DFT results

| crystal | system | theory | remark | rms width of the whole ESR spectrum from In, Ga and H hyperfine splittings (mean of 8 sites) [mT] | minimum standard deviation of the full EPR spectrum due to In, Ga and H hyperfine coupling among 8 sites [mT] | SD of the complete ESR hyperfine pattern from In, Ga and H (maximum of 8 sites) [mT] | standard deviation (1σ) across 8 sites of the overall rms ESR linewidth from In, Ga and H hyperfine coupling [mT] |
|---|---|---|---|---|---|---|---|
| non-crystalline In–Ga–Zn oxide with [In]:[Ga]:[Zn] = 2:3:1 | O vacancy holding one H (charge 0; with one electron trapped on metals) | LAK on r2SCAN geometries | not checked against measurements; a learned potential made the glass; such forms are almost never the stable ones; some sites may ionize in a larger cell | 239.8 | 65.7 | 601.8 | 186.7 |